{"formula": "Ca1 S4 Sr3", "sg": "#123", "case": "(110)-oriented surface, t_film = 5.9 Å", "xc": "HISS", "ionisation energy [eV]": 5.6}
{"formula": "La1 Mg2 Pd1", "sg": "#63", "case": "(010)-oriented surface, t_film = 10.4 Å", "xc": "hybrid DFT (HSE06)", "remark": "doubtful: it includes the strain energy of another functional's geometry", "E_surf [J/m²]": 0.9}
{"formula": "C4 Mo1 Si1 Ti2", "sg": "#156", "case": "Ge-for-C substitution (Ge_C) (next to 1 Si and 3 Ti), 1 of 16 replaced", "xc": "DFT (r2SCAN)", "unit-cell parameter a [Å]": 3.270, "length of lattice vector c [Å]": 11.05, "⟨d⟩ from the doped site to its 4 NNs [Å]": 2.335, "relative change in volume per atom [%]": 3.765}
{"formula": "Zn4SeTe3", "sg": "Cm", "xc": "BEEF-vdW", "volume per atom [Å³ per atom]": 29}